DD-PBE0 on HSE06 geometries run on HfO2 [Pca21], La on Hf's site next to Si on Hf's site, charge 0, spin 1/2, about C1 symmetry, nucleus: Hf with 7 O at 2.06 to 2.20 Å, 2.14 Å from the atom with the most spin (remark: a lower, rearranged state exists; the electron may be partly the host's own; the isotropic part lacks core polarization) finished: A_iso(¹⁷⁷Hf) = -13.5 MHz, ¹⁷⁷Hf anisotropic hyperfine parameter b (A∥ = a + 2b) = -0.53 MHz